According to DFT-r2SCAN, a Zn atom (bonded to 4 O; 1.63 Å from the defect) at an O vacancy (charge +2; the missing O was bonded to 2 Ga and 1 Zn; nearest metals Zn at 1.6 Å, Ga at 2.3 Å, Ga at 2.3 Å, Ga at 2.6 Å and Ga at 3.2 Å) in a-InGaZnO4 (remark: not checked against measurements; a learned potential made the glass; without the cell's charged background, about 0.2 eV higher per unit of positive charge; with the core hole its sign may differ) has an initial-state Zn 1s core-level binding energy shift relative to the Zn average in the defect-free film of 0.73 eV and a defect-induced initial-state shift in the Zn 1s binding energy of the same atom of 0.47 eV.